DFT results

1. MgAl2Se4 on MoTe2: r2SCAN+rVV10 with HSE06 band edges electron barrier from the lower sheet into the upper 0.425 eV
2. InP(110) grown on cubic CdSe(110): r2SCAN+rVV10 with HSE06 band edges valence offset (film less substrate) 0.355 eV, conduction offset (film less substrate) 0.347 eV
3. In0.375Ga0.625As0.75P0.25–In0.5Al0.3125Ga0.1875P heterointerface, pseudomorphic on GaAs(001): HSE06 with spin–orbit coupling electron barrier from the first layer into the second 0.428 eV, hole barrier from the first layer into the second 0.673 eV, calculated first layer's gap 1.10 eV, calculated second layer's gap 2.20 eV
4. Ge(110) grown on cubic SrZrO3(100), fit 4: r2SCAN+rVV10 with HSE06 band edges valence offset (film less substrate) 3.06 eV, conduction offset (film less substrate) -1.12 eV
5. GaP(111)B covered by Bi(0001): r2SCAN+rVV10 (remark: this method failed a lab check: work of separation) work of separation 0.630 J/m²
6. NdBO3(101) covered by Sc2O3(100): r2SCAN+rVV10 work of separation 1.59 J/m², shortest distance across 2.22 Å, interface dipole -0.0215 eV
7. tetragonal HfO2(100) covered by RuO2(100): r2SCAN+rVV10 (remark: this method failed a lab check: work of separation) work of separation 1.58 J/m²
8. SnO2(100) covered by CdTe(110): r2SCAN+rVV10 work of separation 0.709 J/m², shortest distance across 2.24 Å, interface dipole -1.25 eV
9. Ag2ZnSiS4(010) covered by Ti(0001): r2SCAN+rVV10 shortest distance across 2.44 Å, interface dipole 0.259 eV
10. trigonal La2O3(01-11) grown on BiGaO3(001): r2SCAN+rVV10 with HSE06 band edges valence offset (film less substrate) -0.547 eV, conduction offset (film less substrate) 1.79 eV
11. I41md TaAs(101) on P63mc AlN(10-10): r2SCAN+rVV10 shortest distance across 1.96 Å, interface dipole 0.985 eV
12. NaCl(100) grown on cubic LaAlO3(110): r2SCAN+rVV10 with HSE06 band edges valence offset (film less substrate) -0.922 eV, conduction offset (film less substrate) 0.895 eV